Calculated properties

We ran SCAN0 on AgCu<sub>2</sub>LiSe<sub>4</sub>Zr (P-42m) (remark: doubtful: it includes the strain energy of another functional's geometry) and found that its energy of mixing ΔE<sub>mix</sub> (reference states: LiAg<sub>3</sub>ZrSe<sub>4</sub> and LiCu<sub>3</sub>ZrSe<sub>4</sub>, both in space group P-43m) is -10.34 meV atom⁻¹.

When F<sub>6</sub>Fr<sub>2</sub>Ru (P-3m1) is calculated with GGA-PBEsol, the density of states within about 0.4 eV of the Fermi energy is 0.465 states/eV per atom, the degree of spin polarisation around E<sub>F</sub> is -99.74 % and the largest local spin magnetic moment μ<sub>spin</sub> is 1.258 μB.

We ran GGA-PBEsol on a neutral Pd-on-Lu antisite (Pd<sub>Lu</sub>) in AsLuPd (P31m) (calculated in a cell of 27 atoms) and found that its mean radial shift ⟨Δr⟩ of the defect's first neighbours (negative if inward) is -0.014 angstrom and its maximum host-atom displacement is 0.112 angstrom.

When H<sub>6</sub>IrLiRb<sub>2</sub> (P-3m1) is calculated with HSE, the heat of formation is -0.51 eV/atom.

When boron incorporated on the zinc sublattice (site 2 of 3) in 6H-ZnS (site fraction 1/18) is calculated with vdW-DF (remark: doubtful), the net spin magnetic moment per cell is 0.368 μB and the largest local spin magnetic moment μ<sub>spin</sub> is 0.068 μB.

When Al<sub>3</sub>Co<sub>2</sub>Pd (P4/mmm) is calculated with GGA-PBEsol, the lowest Γ-point phonon frequency excluding acoustic modes (imaginary reported as negative) is 102.8 cm⁻¹.

We ran HLE17 on Ba<sub>3</sub>CaFe<sub>2</sub>O<sub>9</sub> (P-3m1) and found that its largest local spin magnetic moment μ<sub>spin</sub> is 2.668 μB.

When Pd<sub>2</sub>W (I4/mmm) is calculated with EAM (force field), the elastic stiffness c44 is 50.28 GPa and the Poisson's ratio from the Hill-averaged bulk and shear moduli is 0.409.